DFT results

- 3-layer stack of BN in Ab Ca Ac stacking, stacking notation starts at the bottom, capitals mark anions: optB86b-vdW (remark: not checked against measurements) atom-averaged electrostatic potential of layer 2 minus that of layer 1 (counting from the bottom) -115.7 mV, atom-averaged electrostatic potential of layer 3 minus that of layer 2 (counting from the bottom) -25.0 mV
- 5-layer stack of WSe2 in AbA CaC BcB CaC AcA stacking, stacking notation starts at the bottom, capitals mark anions: HSE06 on r2SCAN+rVV10 geometries (remark: not checked against measurements) atom-averaged electrostatic potential of layer 2 minus that of layer 1 (counting from the bottom) 51.9 mV, atom-averaged electrostatic potential of layer 3 minus that of layer 2 (counting from the bottom) 45.1 mV, atom-averaged electrostatic potential of layer 4 minus that of layer 3 (counting from the bottom) -44.5 mV, atom-averaged electrostatic potential of layer 5 minus that of layer 4 (counting from the bottom) -8.1 mV